Calculated properties

[DFT-HSE06] SrY3Zn4 in P4/mmm, La substituting for Sr, 1 in 4: DOS within ~0.4 eV of EF = 0.640 states/eV per atom